We ran r2SCAN+rVV10 on the (100) surface of CdBe2Se3 in Cmc21 and found that its surface formation energy is 0.55 J m-2.
When ScTi2Co3 in P4/mmm is calculated with r2SCAN+rVV10, the net magnetization is 0.34 μ_B/atom.
When LiGaMo2O8 in P-1 is calculated with r2SCAN, from the elastic constants, the v_L (polycrystal) is 4.94 km/s, the transverse elastic wave velocity v_t of the polycrystalline material is 2.74 km/s and the Θ_D (elastic) is 376 K.
We ran DFT (r2SCAN) on the (332) face of Ta2B in I4/mcm and found that its work function φ is 4.38 eV.